Simulation summary

r2SCAN run on ThNi2Ge2 in I4/mmm, no. 139, (001) biaxial strain, ε = +0.75% finished: strain normal to the (001) plane = -0.728 %